diamond cubic Si, manganese at a substitutional site (Mn(Si)), charge +1, spin 1, about Td symmetry, nucleus: Si with 4 Si at 2.35 to 2.36 Å, 3.88 Å from the atom with the most spin, mean of 12 alike / r2SCAN on HSE06 geometries (remark: may be spin-contaminated; the isotropic part lacks core polarization) / Si-29 contact hyperfine constant -5.23 MHz / ²⁹Si anisotropic hyperfine parameter b (with A∥ = a + 2b) 0.45 MHz
w-AlN, oxygen replacing nitrogen complexed with an aluminum vacancy defect (O(N)–Vac(Al)), charge 0, spin 1, about Cs symmetry, nucleus: Al with 4 N at 1.87 to 1.89 Å, 1.87 Å from the atom with the most spin, mean of 2 alike, the lower in isotropic coupling's size of 2 such / DD-PBE0 on HSE06 geometries (remark: the sign means little, as η is near 1) / quadrupole coupling constant C_Q(²⁷Al) 2.64 MHz
clean (110) surface of molybdenum, inhibitor layer of aniline (bound by aniline → C6H6N* + ½ H2), lateral cell area: 1.54 nm² / rev-vdW-DF2//r2SCAN+rVV10 (remark: r2SCAN+rVV10 missed its lab check on layers' densities and losses; its electronic state is in doubt) / reaction energy per additional molecule on increasing the coverage from 2.6 to 3.3 nm⁻² 0.22 eV
C2H5* dissociation into CH3* + CH2* on the nitrogen-terminated (10-11) surface of ε-TaN / harmonic transition-state theory on r2SCAN+rVV10//rev-vdW-DF2 (remark: the same calculation in rev-vdW-DF2 missed its lab check on barriers) / base-10 logarithm of the forward reaction rate constant in s⁻¹ at 200 °C -0.1 / base-10 logarithm of the forward reaction rate constant in s⁻¹ at 300 °C 2.4 / base-10 logarithm of the forward reaction rate constant in s⁻¹ at 400 °C 4.1 / log10 of the reverse rate coefficient in s⁻¹ per surface site at 300 °C, for unit coverages of the reacting species -3.8